Compound & Symmetry & Case & Theory & Remark & Result \\
\hline
Ti$_{12}$Cu$_{3}$Ni & I4/mmm & +1% uniaxial strain along [110] & r2SCAN meta-GGA & - & V/N 15.6 Å³/atom \\
Fe$_{2}$Te$_{3}$O$_{12}$ & P2$_{1}$/c & - & r2SCAN meta-GGA & not the ground state & m$_{e}$* 1.69 mₑ \\
SrPtBr6 & R-3m & - & DFT-LDA & - & computed bandgap 0.77 eV \\
Li$_{2}$InBiCl$_{6}$ & R$\bar{3}$ & - & MACE-MPA-0 (machine-learned potential) & without LO-TO splitting & highest-frequency Γ mode without LO–TO splitting 283 cm^-1 \\
Ca$_{3}$Mo$_{2}$O$_{7}$ & I4/mmm & - & DFT (PBEsol) & - & lowest zone-center optical phonon frequency (negative if imaginary) -63.22 cm^-1 \\
FeCoZn & P3m1 & - & PET-OMat-S (machine-learned potential) & - & enthalpy of formation 0.03 eV per atom \\
Ru$_{2}$RhNiAl$_{4}$ & P4mm & - & mBEEF & doubtful & density of states within about 0.2 eV of the Fermi energy 0.419 states/eV per atom \\
In3AsS3 & Cm & - & r2SCAN meta-GGA & - & V/N 28.1 Å³/atom \\
FeAu$_{2}$In & Pmmm & +1.5% uniaxial strain along [100] & PBEsol+DMFT & - & maximum PM-phase persistent d-shell moment 2.439 μB; maximum equal-time d-shell moment 2.639 μB \\
TiVS$_{2}$Se$_{2}$ & P$\bar{3}$m1 & - & rVV10 & - & Hill Young's modulus E$_{H}$ 65.82 GPa; c$_{11}$ 120.1 GPa; c$_{12}$ 22.76 GPa; c$_{13}$ 15.68 GPa; c$_{33}$ 48.47 GPa; c$_{44}$ 14.70 GPa \\
anatase titanium dioxide & - & -1% biaxial strain in the (001) plane & PBEsol+U & - & strain energy E$_{s}$ 2.256 meV atom⁻¹; average in-plane stress (tensile positive) -3.045 GPa \\
NbPtCu$_{4}$ & F$\bar{4}$3m & +3.6% biaxial strain in the (001) plane & BLYP & - & density of states within about 0.2 eV of the Fermi energy 0.607 states/eV per atom \\
Ga$_{2}$CuAgO$_{4}$ & P$\bar{6}$m2 & - & HSE06 hybrid DFT & - & computed lowest direct band-gap energy E$_{dir}$ 3.083 eV; G$_{H}$ 53.84 GPa; Hill Young's modulus E$_{H}$ 145.4 GPa; c$_{11}$ 251.6 GPa; c$_{12}$ 91.57 GPa; c$_{13}$ 87.34 GPa \\
ZrNbPd$_{12}$Sb$_{2}$ & I4/mmm & -0.8% uniaxial strain along [100] & r2SCAN meta-GGA & - & computed bandgap 0.00 eV \\
L10 MnPd & P4/mmm & - & DFT (PBEsol) & not the ground state & lowest zone-center optical phonon frequency (negative if imaginary) 198.9 cm^-1 \\
In$_{6}$TaVO$_{8}$ & Pmm2 & +0.8% biaxial strain in the (001) plane & r2SCAN meta-GGA & - & V/N 19.3 Å³/atom \\